DFT results

With SCAN, we obtain for Ge2 Se2 Sn1 Te1 (Cmc21) (remark: doubtful: it includes the strain energy of another functional's geometry) a formation energy of -0.15 eV per atom.
Calculations on B2 Fe1 W2 (P4/mbm) with SevenNet-l3i5 (machine-learned potential) yield a formation energy of -0.40 eV per atom.
Calculations on Mo2 Ni1 Rh1 (I4/mmm) with rMS-RPBEl (remark: doubtful: it includes the strain energy of another functional's geometry) yield a formation energy of -0.07 eV per atom.
With SOGGA, we obtain for Mg1 S4 Ta2 (Pnnm) a formation energy of -1.29 eV per atom.
Calculations on Ni1 Ti1 (Pnma) with PBEsol yield a formation energy of -0.42 eV per atom. Experiment gives Ni1 Ti1 (B2, Pm-3m) a formation enthalpy of -67.7 kJ/mol (298.15 K, calorimetry).
With LDA, we obtain for Mo2 Se8 Ta1 W1 (Pmm2) (remark: doubtful: it includes the strain energy of another functional's geometry) a formation energy of -0.71 eV per atom.
With PET-OMat-S (machine-learned potential), we obtain for Bi2 La3 Sb2 Y1 (Cmmm) a formation energy of -1.11 eV per atom.
Calculations on Ge1 Ru10 Si1 (C2/m) with LAK (remark: doubtful: it includes the strain energy of another functional's geometry) yield a formation energy of 0.05 eV per atom.
Calculations on MgHgPbSiP4 (I-4) with PET-OMAD-S+D3(BJ) (machine-learned potential) yield a formation energy of -0.04 eV per atom.
With PBEsol, we obtain for Co1 La1 O6 Po1 (P312) a formation energy of -1.66 eV per atom.
With PBEsol, we obtain for La8 P4 S2 Se1 (C2/m) a formation energy of -1.73 eV per atom.
With WC, we obtain for Cd1 Hf1 O5 Ti1 (Cmc21) (remark: doubtful: it includes the strain energy of another functional's geometry) a formation energy of -2.84 eV per atom.
With r²SCAN+rVV10, we obtain for Li1 P1 (P21/c) a formation energy of -0.61 eV per atom.
Calculations on Mo6 Nb1 W3 (P21/m) with PET-OMAD-S (machine-learned potential) yield a formation energy of -0.03 eV per atom.
With PET-OMat-S (machine-learned potential), we obtain for Au6Ag5Ge (Immm) a formation energy of -0.04 eV per atom.
With vdW-DF-C09, we obtain for WCr4 (I4/m) (remark: doubtful: it includes the strain energy of another functional's geometry) a formation energy of 0.07 eV per atom.
With SOGGA, we obtain for Co4 Ir5 (I4/mmm) (remark: not the ground state; doubtful: it includes the strain energy of another functional's geometry) a formation energy of 0.10 eV per atom.
With PBEsol, we obtain for Hg1 S2 Sn1 (R-3m) a formation energy of -0.28 eV per atom.
Calculations on V2Ir3Al (P4/mmm) with rMS-RPBEl (remark: doubtful: it includes the strain energy of another functional's geometry) yield a formation energy of -0.69 eV per atom.
With MACE-MPA-0 (machine-learned potential), we obtain for Be2ZnTe3 (Cc) a formation energy of -0.42 eV per atom.
With HSE06, we obtain for Ag1 Al2 Au2 Ca1 (P-3m1) (remark: doubtful: it includes the strain energy of another functional's geometry) a formation energy of -0.51 eV per atom.
With HSE06, we obtain for Cu1 F1 Se1 Sr1 (P4/nmm) a formation energy of -2.23 eV per atom.
With r²SCAN, we obtain for BaSrLa2Al4O12 (I4/mmm) a formation energy of -3.27 eV per atom.
Calculations on Cl2 F12 K1 Rb1 (R-3) with PET-MAD-S 1.6 (machine-learned potential) yield a formation energy of -1.29 eV per atom.